Computed values

Crystal	Case	Method	Remark	Substitutional energy [eV]
rock-salt ZrC	point defect N_{C}, 1 out of 16	rVV10	doubtful: it includes the strain energy of another functional's geometry	-2.25